Calculated properties

Formula  Symmetry  Case  Functional  Remark  Result
substitutional Sn on one Si site 1.9 Å below the Si-terminated PtSi(011) surface  -  indexed with b < a < c  BEEF-vdW on rescaled rev-vdW-DF2 geometries  the same calculation in rev-vdW-DF2 missed its lab check on pure metals; metastable, as the impurity lies lower away from the site  ΔE_sub for host + α-Sn(s) → Sn-substituted host + Si(s) 0.92 eV; ΔE_seg (this site minus the equivalent site at 5.1 Å depth) 0.00 eV
the reaction SiH3SiHSiH3* → SiH3SiH* + SiH3* on Si-terminated hexagonal MoSi2(10-11)  -  -  harmonic transition-state theory on optB88-vdW//rev-vdW-DF2  the same calculation in rev-vdW-DF2 missed its lab check on barriers; a lower path, on which other bonds change too, may exist; the barrier may be far too high, as the path may not begin at the reactant's lowest pose  log10 k_f(200 °C) in s⁻¹ 6.7; log10 k_f(300 °C) in s⁻¹ 7.6; log10 k_f(400 °C) in s⁻¹ 8.3
cubic Au (gold)  Fm-3m  suspended (110)-oriented film, 1.75 nm in thickness,, 12-atomic-layer film with current flowing along [1-10] at 300 K  r²SCAN  not checked against measurements  ballistic conductance normalised to width 20.5 G₀/nm; specific ballistic conductance G_b/A 0.909 ×10¹⁵ S/m²; conductance per unit cross section relative to bulk in the ballistic limit 1.01; (σ/τ)/(σ/τ)_bulk at equal constant τ 0.940
elementary step RhH(CO)* + * → RhH* + CO* on Rh(111)  -  -  rev-vdW-DF2  this method puts whole depositions too far uphill  reaction energy E_rxn, non-interacting separate adsorbates 0.13 eV
low-density amorphous InGaZnO4 (5.24 g/cm³)  -  O atom (neighbours Ga at 1.81 Å (which has 4 O), Zn at 1.91 Å (4 O), In at 2.13 Å (5 O); 2.66 Å from the defect) at interstitial H (charge -1; as H on metal; nearest metals In at 1.8 Å, Zn at 2.7 Å, Zn at 2.7 Å, Ga at 2.9 Å and Ga at 3.3 Å)  LAK ΔSCF on r2SCAN geometries  not checked against measurements; a learned potential made the glass; usually not the lowest form at this charge; without the cell's charged background, about 0.2 eV higher per unit of positive charge  O 1s chemical shift in binding energy, referenced to the average of all O sites in the defect-free film -0.36 eV
bare (0001) face of ruthenium  -  reaction [C4H9S]* + HfI4 → I* + [C4H9S]HfI3 at a full inhibitor layer of butanethiol (bound by BuSH → C4H9S* + ½ H2; 5.7 per nm²), 1.57 nm² supercell  optB88-vdW//r2SCAN+rVV10  not checked against measurements; a higher saddle may lie on the way; an inhibitor lifts off the surface, over an unknown barrier; includes a rearrangement of the surface; the top may be a constrained point on the way into the layer  E_TS relative to the separated reactants 2.12 eV
bond cleavage in TaNCl3* yielding TaNCl2* + Cl* on ε-TaN(10-11) terminated by N atoms  -  -  harmonic transition-state theory on optB88-vdW//rev-vdW-DF2  the same calculation in rev-vdW-DF2 missed its lab check on barriers  log10 k_f(200 °C) in s⁻¹ 12.2; log10 k_f(300 °C) in s⁻¹ 12.2; log10 k_f(400 °C) in s⁻¹ 12.2; log10 of the reverse rate constant in s⁻¹ at 300 °C, per site at unit coverages 6.0
wurtzite AlN co-doped with Ca (8.33% of cation sites) and Si (8.33% of cation sites)  -  (0001) layer, -1% biaxial strain, one quasi-random Al40Ca4Si4N48 structure, lowest polarization-inversion path found with no constraint on the path, 48 formula units  r2SCAN+rVV10  not checked against measurements  polarization switching barrier 83.4 meV per formula unit
the reaction Mo((CH3)3CN)2(N(CH3)2)(NH)* → Mo((CH3)3CN)2(NH)* + N(CH3)2* on Mo/N-terminated β-Mo2N(001)  -  -  optB88-vdW//rev-vdW-DF2  the same calculation in rev-vdW-DF2 missed its lab check; the program warned about an electronic state  intrinsic activation energy of the surface step, from the adsorbed reactant 0.86 eV
HfO2(001) (monoclinic, hydroxylated, bridging OH at 7.6 nm⁻²)  -  reacted acetic acid (split into C2H3O2 (on Hf) and H (on O)), θ = 0.95 nm⁻²  r2SCAN on r2SCAN+rVV10 geometries  other products may be lower  ΔE_vac relative to the adsorbate-free surface -0.14 eV
amorphous In-Ga-Zn-O (In:Ga:Zn = 1:3:2)  -  Ga atom (bonded to 4 O at 1.80 to 1.87 Å) (the higher in coupling of 2 such), sample 7, generated by quenching, no defect introduced  r²SCAN  such values missed their lab check; a learned potential made the glass  quadrupole interaction constant C_Q of the ⁷¹Ga nucleus 17.1 MHz; EFG asymmetry parameter η 0.72
rhombohedral NiO (nickel monoxide)  R-3m  -  rev-vdW-DF2  open d shells are described poorly without a U  d_min(Ni-Ni) 2.936 Å; d_min(Ni-O) 2.082 Å; d_min(O-O) 2.936 Å
amorphous MgSiO3  -  reaction Si-O + HF → Si-F + H-O of one molecule with one Si-O bond, at one 1.59 Å bond picked for a low transition state, with the attacked Si bonded to 4 O, and the leaving O to 1 Si and 2 Mg at angles of 90° and 135° to the bond  r2SCAN+rVV10  a learned potential made the glass; other bonds change too; counted from a lower form of the glass  ZPE(pre-reaction complex) − ZPE(free molecule) − ZPE(empty glass) 0.04 eV
(101) surface of α-cristobalite SiO2 with 4.9 Q³ silanols/nm²  -  band of the Si-O stretch of OH bonded to Si (mixed with the motion of the slab's own bonds; one mode per cell) at the reacting site after the step O-Hf(C5H5)(NMe2)2* → O-HfH(C5H5)(NMe2)* + MeN=CH2 (earlier: HfCp(NMe2)3 binds at O-H and loses NMe2 as HNMe2), cell area 1.6 nm²  r2SCAN+rVV10  not checked against measurements; the product may have lower forms  surface-normal component of the infrared intensity per cell 57 km/mol
gas-phase electron-impact dissociative ionization e + In(OH)3 → In(OH)2⁺ + OH + 2e  -  -  CCSD(T)//ωB97X-D3(BJ)  not checked against measurements  thermochemical threshold E_th(0 K) 11.32 eV
the reaction CH3N* → CH3* + N* on Mo(110)  -  -  r2SCAN+rVV10//rev-vdW-DF2  the same calculation in rev-vdW-DF2 missed its lab check  intrinsic activation energy of the surface step, from the adsorbed reactant 1.65 eV
bare NiAl(110) surface  -  N atom (bonded to 2 C and Ti, and to Al of the surface; one of 2 alike) of intact adsorbed Ti(NMe2)4, θ = 1.08 nm⁻²  RPBE ΔSCF on r2SCAN+rVV10 geometries  its lab check passed, but had no case like this  E_B(N 1s) (E_F = 0, calibrated to one experimental line) 398.26 eV
gaseous SiFBr2I  -  name: dibromofluoroiodosilane  ωB97M-V//ωB97X-D3(BJ)  -  Si 3s weight in the excess-electron MO of the relaxed anion 28 %; I 5p weight in the excess-electron MO of the relaxed anion 26 %; Br 4p weight in the excess-electron MO of the relaxed anion 24 %; Si 3p weight in the excess-electron MO of the relaxed anion 15 %; RMS radius of the excess-electron orbital in the relaxed anion 2.5 Å
cubic Al (aluminum)  Fm-3m  lattice vacancy (V_Al)  PBEsol + transition-state theory with r2SCAN vibrations  the same calculation in r2SCAN missed its lab check on diffusion in compounds, but not in pure metals  log10 of the defect diffusion coefficient in cm²/s at 300 °C -6.9
pair of neutral As and Zr atoms in vacuum  -  lowest electronic state found, head-on collision, vs. center-of-mass energy  scalar-relativistic LDA  not checked against measurements  r_min(E = 1000 eV) 0.617 Å; r_min(E = 3000 eV) 0.4391 Å
4H-silicon carbide  -  B–N defect pair (B_C–N_C), 4H polytype, charge +1, spin 1/2, on the hexagonal site of C and the quasi-cubic site of C, about C1 symmetry, nucleus: Si with 3 C at 1.89 to 1.90 Å and 1 B at 1.92 Å, 1.92 Å from the atom with the most spin  HSE06  -  ∫(ρ↑ − ρ↓) dV over the atom's Voronoi cell 0.003 electrons; s-projected spin magnetization within the atom's PAW sphere -0.002 electrons; spin-up minus spin-down p occupation in the atom's PAW sphere -0.004 electrons; integrated d spin density inside the atomic PAW sphere 0.006 electrons
reaction Al(N(CH3)2)2(EtCp)* → Al(N(CH3)2)2* + (EtCp)* on Al/Co-terminated CoAl(110)  -  -  harmonic transition-state theory on rev-vdW-DF2  this method missed its lab check on barriers  log10 k_f(200 °C) in s⁻¹ 9.2; log10 k_f(300 °C) in s⁻¹ 10.0; log10 k_f(400 °C) in s⁻¹ 10.6; log10 of the reverse rate constant in s⁻¹ at 300 °C, per site at unit coverages 6.8; log10 of the fraction of gas-phase collisions with the surface that lead to reaction at 300 °C 0.0
SiO2/Si3N4  -  O atom (bonded to 2 Si at 1.67 Å and 1 Na at 2.37 Å; bonded to the added Na; 4.3 Å into the amorphous SiO2 from the interface) at interstitial Na (charge +1; 2.9 Å into the amorphous SiO2 from the interface) in a stack  HSE06  one small model of the interface  ground-state intrinsic atomic orbital (IAO) charge on the oxygen atom -0.95 e
gaseous ScCl  -  name: scandium monochloride  ωB97M-V//ωB97X-D3(BJ)  a ground state's spin is unsure; spin-contaminated; not a one-electron transition, so may not be a spectrum's first strong band  change in cation energy upon geometry optimization from the neutral structure -0.01 eV